First-principles data

O₂ adsorbed on low-quartz SiO₂(101̄0) with 7.6 vicinal silanols per nm², coverage 0.76 per nm², intact by r2SCAN+rVV10 => min. nonbonded d(O···H), O in adsorbate, H in surface 2.62 Å, maximum adsorption-induced O–O bond length change 0.000 Å